- zinc blende indium phosphide, Cd–Sn complex (Cd_In–Sn_In), charge 0, atom: Cd with 4 P at 2.54 to 2.58 Å, part of the defect: r2SCAN Cd Bader charge q (ground state) 0.60 e
- trinickel silicide in No. 221, Cd on the Si site (Cd_Si): r2SCAN partial charge on cadmium from Bader analysis 0.26 e, local magnetic moment on Cd 0.02 μB, relaxation volume 8.5 Å3, nearest Cd–Ni separation 2.55 Å
- cubic cadmium telluride, Au on the Cd site (Au_Cd), charge -1, atom: Cd with 4 Te at 2.80 to 2.86 Å, 4.6 Å from the defect: r2SCAN Cd Bader charge q (ground state) 0.59 e, Bader charge difference Δq of Cd (defective minus pristine crystal) -0.01 e
- AlIr in No. 221, Cd on the Al site (Cd_Al): r2SCAN partial charge on cadmium from Bader analysis 0.52 e, local magnetic moment on Cd 0 μB, relaxation volume 6.2 Å3, nearest Cd–Ir separation 2.68 Å, nearest Cd–Al separation 2.99 Å
- one Cd atom on free-standing monolayer 1T-TiS2 with one S vacancy in the upper face, where it lands from below: r2SCAN+rVV10 atoms-in-molecules (AIM) charge on Cd 0.65 e, Cd magnetic moment (Hirshfeld) 0.68 μB, net spin magnetization 4 μB, minimum Cd–S separation 2.70 Å
- cadmium sulfide in No. 216: r2SCAN net Bader charge of Cd on the site with 4 S nearest neighbors 0.92 e, net Bader charge of S on the site with 4 Cd nearest neighbors -0.92 e